We ran r²SCAN on Ba2YTaO6 (space group P4/mmm) and found that its volume is 15.3 Å³/atom. We ran PBEsol on CaMgCo4 (space group F-43m) (+0.75% axial strain in the [001] direction) and found that its energy relative to the unstrained cell is 0.220 meV/atom and its uniaxial stress, positive in tension is 0.734 GPa. We ran r²SCAN+SOC on Sn4C2TeSe (space group P-6m2) and found that its density of states within about 0.2 eV of the Fermi level is 0.386 states/eV per atom. When Ag5Au3 (space group P2/m) is calculated with r²SCAN, the formation energy is -0.05 eV/atom.